Computed values

r2SCAN+rVV10 run on initially bare Ge(100), with buckled dimers (p(2×2)), after adsorbing 3.1 I per nm², 1.28 nm² cell (remark: from a provisional projection) finished: ICOHP(I-Ge), mean for added I bonded to 1 Ge = -5.07 eV, mean I-Ge bond order (ICOBI) for added I bonded to 1 Ge = 0.95